Simulation summary

When a free-standing α-Al$_{2}$O$_{3}$(11$\bar{2}$0) thin film (corundum, R$\bar{3}$c, 6 cation layers) (planes indexed using lattice constants 4.8, 4.8, 13.0 Å, after adsorption of 5 H$_{2}$O on each face of the 36 Å² cell) is calculated with r²SCAN+rVV10 (remark: not checked against measurements), the interlayer spacing between cation layers 1 and 2 (numbered from the surface, averaged over both faces) is 2.385 Å, the interlayer spacing between cation layers 2 and 3 (numbered from the surface, averaged over both faces) is 2.370 Å and the interlayer spacing between cation layers 3 and 4 (numbered from the surface, averaged over both faces) is 2.372 Å. When a substrate-free Hf$_{0.5}$Zr$_{0.5}$O$_{2}$ film 8 cation layers thick, cut parallel to the (100) plane of the tetragonal P42/nmc crystal (indices in the a, b, c = 3.6, 3.6, 5.2 Å setting, Hf/Zr alternating plane by plane, after adsorption of 3 H$_{2}$O per side per 37 Å² cell) is calculated with r²SCAN+rVV10 (remark: not checked against measurements; it may have no barrier to the lower form; only metastable), the interlayer spacing between cation layers 1 and 2 (numbered from the surface, averaged over both faces) is 1.501 Å, the interlayer spacing between cation layers 2 and 3 (numbered from the surface, averaged over both faces) is 1.998 Å, the interlayer spacing between cation layers 3 and 4 (numbered from the surface, averaged over both faces) is 1.683 Å and the interlayer spacing between cation layers 4 and 5 (numbered from the surface, averaged over both faces) is 1.883 Å. When an isolated slab with 12 metal-atom layers built from bulk ferroelectric Pca21 HfO$_{2}$ in the (101) orientation (polar direction c, 36 Å² surface cell with 1 H⁺ attached to the negative face and 1 OH⁻ to the positive face) is calculated with r²SCAN+rVV10 (remark: not checked against measurements), the separation of cation layers 1 and 2 (layer 1 at the face with positive polarization charge) is 1.640 Å, the separation of cation layers 2 and 3 (layer 1 at the face with positive polarization charge) is 1.834 Å, the separation of cation layers 3 and 4 (layer 1 at the face with positive polarization charge) is 1.822 Å, the separation of cation layers 4 and 5 (layer 1 at the face with positive polarization charge) is 1.806 Å, the separation of cation layers 5 and 6 (layer 1 at the face with positive polarization charge) is 1.806 Å and the separation of cation layers 6 and 7 (layer 1 at the face with positive polarization charge) is 1.814 Å. When an isolated slab with 5 metal-atom layers built from bulk ferroelectric Pca21 ZrO$_{2}$ in the (111) orientation (polarization along c, 2 F⁻ adsorbed on the positive surface and 2 O replaced by F on the negative surface per 46 Å² cell) is calculated with r²SCAN+rVV10 (remark: not checked against measurements), the separation of cation layers 1 and 2 (layer 1 at the face with positive polarization charge) is 2.943 Å, the separation of cation layers 2 and 3 (layer 1 at the face with positive polarization charge) is 2.891 Å, the separation of cation layers 3 and 4 (layer 1 at the face with positive polarization charge) is 2.892 Å and the separation of cation layers 4 and 5 (layer 1 at the face with positive polarization charge) is 2.944 Å.